First-principles data

gaseous Al(CH3)Cl2, 10 Pa in N2 carrier gas at 100 Pa
functional: unimolecular rate theory on ωB97M-V//PBE0-D3(BJ)
remark: this method missed its lab check on main-group rates
log10 of the upper limit to the total single-step unimolecular decomposition rate in s⁻¹ at 100 °C: -32.6

monoclinic hafnium dioxide (P2_1/c, no. 14), Ba–vacancy defect pair (Ba_Hf–V_O), charge +1, spin 1/2, on the O site with 3 Hf at a mean 2.08 Å, about C1 symmetry, nucleus: O with 2 Hf at 2.07 to 2.25 Å, 1 O at 2.31 Å and 1 Ba at 2.42 Å, with the most spin
functional: PBEsol on HSE06 geometries
remark: this charge is never the stable one
¹⁷O A_iso: -34.2 MHz
axial component of the ¹⁷O hyperfine tensor, (A∥ − A_iso)/2: -77.4 MHz
¹⁷O NQCC: -8.03 MHz
net spin within the atom's Voronoi cell: 0.507 electrons

Al-doped tetragonal (P42/nmc) ZrO2 with Al on 12.5% of cation sites and compensating vacancies on 3.12% of O sites, on a (111) polar-phase template at -2% epitaxial strain, in its own energetically favored orientation, one Zr28Al4O62 quasirandom configuration
functional: DFT (PBEsol)
remark: the same calculation in r2SCAN+rVV10 missed its lab check; the tetragonal cell is distorted, and is tetragonal only on average
energy relative to the antipolar Pbca film: -73.7 meV per formula unit

α-Al2O3 (R-3c), C on Al's site next to a vacancy of Al, charge +3, C3 symmetry, local vibrational mode: the highest of 2, 2-fold degenerate
functional: r2SCAN meta-GGA
remark: its lab check passed, but had no case like this; the ground state's spin is unsure
harmonic isotopic shift Δν relative to ¹²C on ¹³C labeling of the defect's C atom: -42.3 cm⁻¹

uncovered Au(111) surface, reaction H2 → H* + H* (dissociative adsorption), 1.16 nm² slab cell
functional: RPBE//r2SCAN+rVV10
remark: r2SCAN+rVV10 missed its lab check on barriers
activation energy from the adsorbed state: 1.18 eV
apparent barrier referenced to separated reactants: 1.22 eV
ΔE‡_rev: 0.58 eV
E_a,overall (largest energy increase from any state to a later one): 1.22 eV

Si0.5Ge0.5(100)-(2×1), with one Cl on each dimer atom, C atom (in C2H4; bonded to 2 H and C, and to Ge of the surface) of reacted C2H4 (inserted into a surface Ge-Si bond), coverage 0.82 per nm²
functional: r2SCAN ΔSCF on r2SCAN+rVV10 geometries
remark: one random arrangement of the alloy; other products may be lower
C 1s binding energy (referenced to the vacuum level of the adsorbate-free surface, calibrated to one measured line): 289.72 eV

rhombohedral bismuth triselenide (R-3m, no. 166), Sr dopant on a Bi site (Sr_Bi), chemical potentials referenced to the elemental phases
functional: HSE06 hybrid DFT
remark: not checked against measurements
ΔH_f (E_F = E_VBM + E_g/2): -3.09 eV
lowest-formation-energy charge state at midgap: -1 e
energy of formation for net charge -1 with the electron chemical potential at the VBM: -2.67 eV

amorphous ternary oxide containing gallium and zinc in a mole ratio of 1 to 1, O atom (bonded to 2 Ga and 1 Zn at 1.77 to 2.14 Å), quenched, defect-free, sample ID 4
functional: LAK on r2SCAN geometries
remark: such values missed their lab check; a learned potential made the glass
electric quadrupole coupling constant C_Q of the O-17 nucleus: -4.69 MHz

amorphous ternary oxide containing gallium and zinc in a mole ratio of 2 to 1, Zn atom (bonded to 4 O; 3.36 Å from the defect) at interstitial H (charge -1; as a hydroxyl; nearest metals Zn at 2.3 Å, Ga at 2.5 Å, Ga at 3.1 Å, Zn at 3.4 Å and Ga at 3.4 Å)
functional: r2SCAN meta-GGA
remark: such values missed their lab check; a learned potential made the glass; metals trap two of the electrons
⁶⁷Zn C_Q: -23.7 MHz
EFG asymmetry parameter η: 0.71

the reaction Rh(C2H4)2(acac)* + H* → Rh(C2H4)2* + Hacac* on Rh(100), Hacac: acetylacetone (enol), acac: acetylacetonate
functional: harmonic transition-state theory on RPBE//rev-vdW-DF2
remark: the saddle is only one stage's, and another may be higher; DFT didn't follow the whole path
log10(k_f/s⁻¹) at 200 °C, per site at unit coverages: 3.3
log10(k_f/s⁻¹) at 300 °C, per site at unit coverages: 5.2
log10(k_f/s⁻¹) at 400 °C, per site at unit coverages: 6.5
log10 k_b (s⁻¹ per site, unit coverages) at 300 °C: -2.7

α-cristobalite SiO2(101) with 4.9 single silanols per nm², O atom (in C9H17N2O3Ti; bonded to O and C; accepting an H bond from O) of the adsorbed product of the step O-Ti(C5H5)(NMe2)2* + O3 → O-Ti(NMe2)2(C5H5O3)* (earlier: TiCp(NMe2)3 binds at O-H and loses NMe2 as HNMe2), coverage 0.61 per nm²
functional: PBEsol ΔSCF on r2SCAN+rVV10 geometries
remark: its lab check passed, but had no case like this; the product may have lower forms; less sure, as electrons probably drifted into a level that the hole pulls down
O 1s binding energy (referenced to the vacuum level of the adsorbate-free surface, calibrated to one measured line): 539.59 eV
XPS chemical shift of O 1s from the substrate component: 1.65 eV

hexagonal rhenium (P6_3/mmc, no. 194), freestanding 1.91-nm-thick (10-10)-oriented thin film, 16 atomic planes, top and bottom Re-terminated and truncated 0.80 Å above the next plane, [0001] transport at 300 K
functional: PBEsol on rescaled r2SCAN geometries
remark: not checked against measurements
width-normalized ballistic conductance at ΔE_F = -0.2 eV: 29.0 G₀/nm
width-normalized ballistic conductance at ΔE_F = -0.1 eV: 28.2 G₀/nm
width-normalized ballistic conductance at ΔE_F = +0.1 eV: 25.8 G₀/nm
width-normalized ballistic conductance at ΔE_F = +0.2 eV: 25.7 G₀/nm

HfO2 in the monoclinic P21/c phase, Sc substituting on 6.25% of cation sites and H on 3.12% of anion sites, no applied stress, one SQS realization with cell contents Hf30Sc2O62H2
functional: r2SCAN+rVV10
mass density: 9.770 g/cc
effective polar-mode frequency: 358 cm⁻¹

a free-standing (010) film of 6 cation layers cut from polar orthorhombic (Pca21) ZrO2, polar axis c, 2×1 cell, bare, doped with 1 Ge for Zr per 54 Å² cell, dopants in the outermost cation layer
functional: r2SCAN+rVV10
remark: not checked against measurements; the k-mesh can miss a band edge
ionization energy (IE) on the side nearer the dopant atoms: 7.81 eV
far-side ionization potential (IP): 8.00 eV
electron affinity of the surface near the dopants: 3.75 eV
surface electron affinity on the side of the slab furthest from the dopant atoms: 3.94 eV
calculated bandgap energy (counting any surface states): 4.06 eV

pristine m-ZrO2(001), ordered monolayer of the amine C4H11N (R-NH2 → RNH2*, R = butyl)
functional: rev-vdW-DF2
remark: this kind of calculation missed its lab check; at one density or more, includes a rearrangement of the surface
optimal packing density in terms of energy per molecule, comparing 2.48 and 3.73: 2.48 molecules/nm²

hydrogen-covered (11-20) surface of 4H-SiC, reaction NH3(g) + H* → NH2* + H2(g) (exchange with a surface group; the two bonds swap partners) at a surface Si atom, periodic cell with a 1.07 nm² cross section
functional: transition-state theory on HSE06-D3(BJ)//r2SCAN+rVV10 with a ωB97M-V cluster correction
remark: not checked against measurements
base-10 logarithm of the forward reaction rate (s⁻¹ per vacant site) for the gaseous reactant at 1 Torr and 1100 °C: -5.0
base-10 logarithm of the forward reaction rate (s⁻¹ per vacant site) for the gaseous reactant at 1 Torr and 1350 °C: -3.6
base-10 logarithm of the forward reaction rate (s⁻¹ per vacant site) for the gaseous reactant at 1 Torr and 1600 °C: -2.6